Computed values

## reaction MoO2(acac)* → MoO(acac)* + O* on Mo(321), acac: acetylacetonate
optB88-vdW//rev-vdW-DF2 results
remark: this method puts whole depositions too far uphill
reaction energy (each species adsorbed separately): -0.94 eV

## bare ruthenium(0001), reaction [C2F3O2]* + Ru(tmm)(CO)3 → [C2F3O2]Ru(tmm)(CO)2* + CO (Ru(tmm)(CO)3 = tricarbonyl(trimethylenemethane)ruthenium) at a full inhibitor layer of CF3COOH (bound by CF3COOH → C2O2F3* + ½ H2; 6.3 per nm²), less one molecule per cell,, 1.57 nm² cell
optB88-vdW//r2SCAN+rVV10 results
remark: not checked against measurements; the separated products may be too high
reaction energy (from the separated reactants to the separated products): 2.06 eV

## CH₃C(O)₂CC(CH₂)O* fragmentation step giving CH₃C(O)O* + CH₂C(C)O* on an Rh(211) slab
optB88-vdW//rev-vdW-DF2 results
remark: not checked against measurements
reaction energy (each species adsorbed separately): -1.36 eV

## bare Cu(111), reaction acetone → C3H5O* + H* (by C-H scission), 0.88 nm² cell
r2SCAN+rVV10 results
remark: not checked against measurements
reaction energy (from the separated reactants to the adsorbed products, with the surface annealed): -0.61 eV

## a-SiO₂ with an OH site density of 4.1 sites/nm², reaction Ru(acac)2(CO)2 → Ru(acac)2(CO)* + CO (Ru(acac)2(CO)2 = bis(acetylacetonato)dicarbonylruthenium) at a full inhibitor layer of acetic acid (bound by AcOH + OH* → C2H3O2* + H2O; 3.4 per nm²), 1.45 nm² cell
optB88-vdW//r2SCAN+rVV10 results
remark: not checked against measurements; one patch of a glass that a learned potential made; the separated products may be too high; the slab has a lower form
reaction energy (from the separated reactants to the separated products): 1.02 eV

## β-Si₃N₄(0001) surface with OH and NH densities of 6.0 and 6.0 nm⁻², respectively, reaction O-[C3H9Si]* + Hf(NMe2)4 → O-Hf(NMe2)3* + [C3H9Si]NMe2 (Hf(NMe2)4 = tetrakis(dimethylamido)hafnium) at a full inhibitor layer of (dimethylamino)trimethylsilane (bound by SiMe3(NMe2) + H* → SiC3H9* + C2H7N; 2.0 per nm²), 1.50 nm² cell
ωB97M-V//r2SCAN+rVV10 results
remark: not checked against measurements; the slab has a lower form
reaction energy (from the separated reactants to the adsorbed products): 0.81 eV
reaction energy (from the separated reactants to the separated products): -0.78 eV

## a-HfO₂ with an OH site density of 6.7 sites/nm², reaction O-H* + HfI4 → O-HfI3* + HI at a full inhibitor layer of trimethoxy(propyl)silane (bound by Si(nPr)(OMe)3 + H* → SiC5H13O2* + CH4O; 2.5 per nm²), 1.19 nm² cell
optB88-vdW//r2SCAN+rVV10 results
remark: not checked against measurements; one patch of a glass that a learned potential made; the separated products may be too high
reaction energy (from the separated reactants to the separated products): -0.34 eV

## the reaction CHCHC* → C2H2* + C* on Si-terminated C54-TiSi2(111)
rev-vdW-DF2 results
remark: not checked against measurements; the surface itself rearranges
reaction energy (each species adsorbed separately): -0.04 eV

## TiN (100), bare, reaction Mo(MeCp)(CO)2(NO) → O* + C8H7MoNO2* (Mo(MeCp)(CO)2(NO) = dicarbonyl(methylcyclopentadienyl)(nitrosyl)molybdenum) at a full inhibitor layer of acetylacetone (enol) (bound by Hacac → C5H7O2* + ½ H2; 3.4 per nm²), less one molecule per cell,, 1.78 nm² cell
optB88-vdW//r2SCAN+rVV10 results
remark: not checked against measurements
reaction energy (from the separated reactants to the adsorbed products): -2.70 eV

## bare tungsten(110), reaction HfCp(NMe2)3 → C11H22HfN3* + H* (by C-H scission; HfCp(NMe2)3 = (cyclopentadienyl)tris(dimethylamido)hafnium) at a full inhibitor layer of 1,3-dimethylimidazol-2-ylidene (bound by IMe → C5H7N2* + ½ H2; 3.4 per nm²), 1.48 nm² cell
r2SCAN+rVV10 results
remark: not checked against measurements; a product has no bond to the surface, and might desorb
reaction energy (from the separated reactants to the adsorbed products): 0.07 eV

## amorphous Si₂N₂O surface model with NH₂, OH and NH groups at respective areal densities of 1.7, 3.4 and 3.4 nm⁻², reaction N-H* + Ru(tmm)(CO)3 → N-Ru(CO)3(tmm·H)* (Ru(tmm)(CO)3 = tricarbonyl(trimethylenemethane)ruthenium), 1.18 nm² cell
rev-vdW-DF2//r2SCAN+rVV10 results
remark: not checked against measurements; its edge-sharing tetrahedra may be unusually reactive; one patch of a glass that a learned potential made; the slab has a lower form
reaction energy (from the separated reactants to the adsorbed products): 0.28 eV

## cyclo[C(CHCH₂)CHCHCHCH]_ad + O_ad → cyclo[C(CHCH)CHCHCHCH]_ad + OH_ad on the (111) surface of Ir
rev-vdW-DF2 results
remark: not checked against measurements
reaction energy (each species adsorbed separately): 0.32 eV